DFT results

atomic H on the Al-terminated NiAl(100) surface, 1.5 H atoms/nm², most stable site | rev-vdW-DF2 | maximum host-atom displacement 0.21 Å | energy penalty for host lattice deformation 0.10 eV
F_ad on the (100) face of Cu, 1.7 F/nm², most stable site | rev-vdW-DF2 (remark: has an imaginary mode, so a lower structure may lie near) | maximum host-atom displacement 0.12 Å | energy penalty for host lattice deformation 0.07 eV
TS for F penetration into the Co/Si-terminated CoSi2(110) surface, the weakest-bound atom of a 4.9 F atoms/nm² adlayer (4 per cell), others kept on the surface, between its most stable site within 2.15 Å below the surface and that 2.15–4.3 Å deep | rev-vdW-DF2 | greatest distance moved by a host atom under the combined influence of the cell's F atoms 0.71 Å | lattice distortion energy of the host per cell, induced by all F atoms together 3.12 eV
transition state for N diffusion into Ru(10-10), end states: most stable surface site and most stable subsurface site down to 2.15 Å, moving atom: the most weakly adsorbed of 7 N per cell (10.1 nm⁻²), others remain adsorbed | rev-vdW-DF2 (remark: the saddle leads to a state with another adatom moved) | greatest distance moved by a host atom under the combined influence of the cell's N atoms 1.14 Å | lattice distortion energy of the host per cell, induced by all N atoms together 3.66 eV